DFT results

[transition-state theory with Eckart tunneling on ωB97M-V//ωB97X-D3(BJ)] gas-phase abstraction Ru(cymene)(tmm) + OH → Ru(cyclo[C(CH(CH3)2)CHCHC(CH2)CHCH])(tmm) + H2O, cymene: p-cymene, tmm: trimethylenemethane (remark: not checked against measurements; overstated, as the saddle lies below the reactants): log10 of the reaction probability per collision (100 °C, high-pressure limit) = -0.3, log10 of the reaction probability per collision (200 °C, high-pressure limit) = -1.1, log10 of the reaction probability per collision (300 °C, high-pressure limit) = -1.7, log10 of the reaction probability per collision (400 °C, high-pressure limit) = -2.1
[a collision-limit estimate on CCSD(T)//PBE0-D3(BJ) with Lindemann falloff] gas-phase reaction Ru(CH2CHCHCH2)(PhEt) → Ru(PhEt) + CH2CHCHCH2, PhEt: ethylbenzene (remark: not checked against measurements; the products need a change of spin): log10 of an upper bound on the rate constant in s⁻¹ (300 °C, in 100 Pa of N2) = -13.3
[r2SCAN] amorphous Ga-Zn oxide (Ga:Zn = 1:2), Ga atom (bonded to 4 O; 3.27 Å from the defect) at interstitial H (charge -1; as H on metal; nearest metals Zn at 1.6 Å, Zn at 1.8 Å, Ga at 2.8 Å, Ga at 2.9 Å and Ga at 3.1 Å) (remark: such values missed their lab check; a learned potential made the glass; usually not the lowest form at this charge): quadrupole coupling C_Q of ⁷¹Ga = 6.7 MHz, field-gradient asymmetry η = 0.81
[HSE06 (partly with r2SCAN force constants) + T-matrix and Boltzmann transport] ZB gallium arsenide, substitutional lithium impurity at the gallium site (LiGa), -2 charge state, excluding phonon scattering by free carriers (remark: the same calculation in r2SCAN missed its lab check on dopants that give free carriers; the defect's scattering is probably a little low; the change in the bonds probably reaches beyond the atoms calculated; from a small supercell, whose images affect the defect strongly): lattice thermal conductivity at 300 K (1e17 defects/cm³) = 46.1 W/(m K), lattice thermal conductivity at 300 K (1e18 defects/cm³) = 45.6 W/(m K), lattice thermal conductivity at 300 K (1e19 defects/cm³) = 41.5 W/(m K), lattice thermal conductivity at 300 K (1e20 defects/cm³) = 25.5 W/(m K), lattice thermal conductivity at 300 K (1e21 defects/cm³) = 9.73 W/(m K)
[r2SCAN] cubic titanium nitride (TiN) (space group Fm-3m), under uniaxial strain perpendicular to (110), in-plane lattice parameters fixed (remark: run without spin, though a magnetic state lies lower at the highest stress): volume change (at 1.2% tensile strain) = 1.2 %, volume change (at 3% tensile strain) = 3.0 %, volume change (at 6% tensile strain) = 6.0 %
[LAK with a full core hole on r2SCAN geometries] amorphous oxide of In and Zn in the atomic ratio 1:1, O atom (neighbours Zn at 2.00 Å (which has 4 O), Zn at 2.06 Å (5 O), In at 2.12 Å (6 O), In at 2.36 Å (6 O)), pristine, quenched model 1, 1 eV broadening, energies calibrated against the measured ZnO peak (remark: such values missed their lab check; a learned potential made the glass): onset of the O K-edge absorption (where the cross-section reaches 0.25 Mb) = 531.80 eV, centroid of the O K-edge absorption (over 528 to 548 eV) = 538.23 eV, peak energy of the O K-edge absorption (1st of 3 peaks) = 534.1 eV, peak energy of the O K-edge absorption (2nd of 3 peaks) = 536.4 eV, peak energy of the O K-edge absorption (3rd of 3 peaks) = 544.7 eV
[r2SCAN] amorphous Ga-Zn oxide (Ga:Zn = 5:1), Ga atom (bonded to 4 O at 1.84 to 1.88 Å), defect-free, quenched sample 2 (remark: such values missed their lab check; a learned potential made the glass; the sign means little, as η is near 1): quadrupole coupling C_Q of ⁷¹Ga = 14.0 MHz, field-gradient asymmetry η = 0.90
[r2SCAN+rVV10] H2 adsorbed on bare W(110), coverage 0.88 per nm², intact (remark: partly dissociated, with a bond stretched by over 18%; at best metastable, as a reacted form is lower in r2SCAN+rVV10): deformation energy of the surface = 0.05 eV, deformation energy of the adsorbate = 0.32 eV, interaction energy of the deformed adsorbate and surface = -0.94 eV, nonlocal dispersion term of the adsorption energy = -0.07 eV, zero-point energy change on adsorption = 0.08 eV, highest harmonic wavenumber of the adsorbate = 2310 cm-1
[ωB97M-V//ωB97X-D3(BJ)] the gas-phase dissociative ionization e⁻ + HO2 → O2 + H⁺ + 2 e⁻, parent molecule: hydroperoxyl radical (remark: not checked against measurements): thermochemical threshold energy at 0 K = 15.50 eV
[r2SCAN-D4//ωB97X-D3(BJ)] gas-phase dissociative ionization e⁻ + IrCp(CO)(CNMe) → Ir(CO)(CNMe) + Cp⁺ + 2 e⁻, CNMe: methyl isocyanide (remark: not checked against measurements): thermochemical threshold energy at 0 K = 11.99 eV
[ωB97M-V//ωB97X-D3(BJ)] gas-phase dissociative electron attachment e⁻ + GaMe(NMe2) → Ga(NMe2) + CH3⁻ (remark: not checked against measurements): thermochemical threshold energy at 0 K = 1.01 eV
[ωB97X-D3(BJ)] gaseous SiHF2⁻, singlet, anion of: difluorosilyl radical: harmonic wavenumber (mode 1 of 6 in ascending order) = 298 cm-1, harmonic wavenumber (mode 2 of 6 in ascending order) = 682 cm-1, harmonic wavenumber (mode 3 of 6 in ascending order) = 688 cm-1, harmonic wavenumber (mode 4 of 6 in ascending order) = 785 cm-1, harmonic wavenumber (mode 5 of 6 in ascending order) = 853 cm-1, harmonic wavenumber (mode 6 of 6 in ascending order) = 1781 cm-1